Computed values

* Y3C2 [P-3m1], (11-20) slab, 7.2 Å film: r2SCAN ionization energy 2.37 eV
* AuCuRb2Cl2Br4 [I4/mmm], (100) slab, 7.4 Å film: HSE06 ionization energy 6.66 eV
* Al2InAs3 [Pmn21], (100) slab, 12.3 Å film: LDA ionization energy 5.39 eV
* MgPbSSe [P-6m2], (11-20) surface, 8.0 Å film: HISS ionization energy 5.85 eV